{"compound": "GaP (F-43m) with 6.25% of the Ga atoms replaced by Be (1.5×10²¹ cm⁻³)", "system": "regularly spaced neutral dopants, constrained to the pristine r2SCAN cell, no SO coupling", "method": "TASK on r2SCAN geometries", "remark": "not checked against measurements", "calculated E_g (undoped host) [eV]": 2.369}
{"compound": "InAlP2 (P-4m2) at a substitutional Be doping level of 1.4×10²¹/cm³ (12.5% of Al positions)", "system": "atomically ordered alloy, neutral dopants on a regular lattice, r2SCAN cell of the dopant-free crystal, SOC off", "method": "r²SCAN", "remark": "not checked against measurements", "calculated E_g (undoped host) [eV]": 1.919}
{"compound": "C-substituted AlP (F-43m, 1.56% C occupancy on the P site, 3.8×10²⁰ cm⁻³)", "system": "regularly spaced neutral dopants, constrained to the pristine r2SCAN cell, no SO coupling", "method": "LAK on r2SCAN geometries", "remark": "not checked against measurements", "calculated E_g (undoped host) [eV]": 2.398}
{"compound": "cubic SrTiO3 (Pm-3m) doped with Ge on 3.7% of the Ti sites (6.2×10²⁰ cm⁻³)", "system": "regularly spaced neutral dopants, constrained to the pristine r2SCAN cell, no SO coupling", "method": "TASK on r2SCAN geometries", "remark": "not checked against measurements", "calculated E_g (undoped host) [eV]": 2.708, "calculated doped-supercell band gap (filled to empty bands, sampled k-points) [eV]": 2.711}
{"compound": "zirconium-doped TiO2 in the anatase (I41/amd) structure (Zr on 3.12% of Ti sites, 9.1×10²⁰ Zr atoms per cm³)", "system": "regularly spaced neutral dopants, constrained to the pristine r2SCAN cell, no SO coupling", "method": "r²SCAN", "remark": "not checked against measurements", "calculated E_g (undoped host) [eV]": 2.548, "calculated doped-supercell band gap (filled to empty bands, sampled k-points) [eV]": 2.571}
{"compound": "Ga-substituted ZnTe (F-43m, 3.12% Ga occupancy on the Zn site, 5.6×10²⁰ cm⁻³)", "system": "periodic dopant array, charge state q = 0, cell fixed to the undoped r2SCAN+rVV10 lattice, no SOC", "method": "LAK on r2SCAN geometries", "remark": "not checked against measurements", "calculated E_g (undoped host) [eV]": 2.136, "calculated doped-supercell band gap (filled to empty bands, sampled k-points) [eV]": 0.142}
{"compound": "Si3Ge (P-4m2) with Sn on 0.521% of the Si sites (1.9×10²⁰ cm⁻³)", "system": "ordered alloy, periodic array of neutral dopants, site beside 2 Si and 2 Ge, at the undoped r2SCAN lattice, site symmetry mm2, no spin-orbit coupling", "method": "TASK on r2SCAN geometries", "remark": "not checked against measurements", "calculated E_g (undoped host) [eV]": 0.757}
{"compound": "cubic BN (F-43m) with Cd on 1.56% of the B sites (1.3×10²¹ cm⁻³)", "system": "periodic array of neutral dopants, at the undoped r2SCAN lattice, no spin-orbit coupling", "method": "LAK on r2SCAN geometries", "remark": "not checked against measurements", "calculated E_g (undoped host) [eV]": 5.527}